With GGA-PBEsol, we obtain for the (110) surface of Sc3Zn2Ga in P4/mmm (9.3 Å film) an electronic density of states near the Fermi level (within about 0.2 eV) of 1.109 states/eV per atom.
With GGA-PBEsol, we obtain for the (1 0 0) facet of Hf1 O6 Sn1 Sr2 in I4/m, tetragonal (11.4 Å film) an IP of 6.11 eV.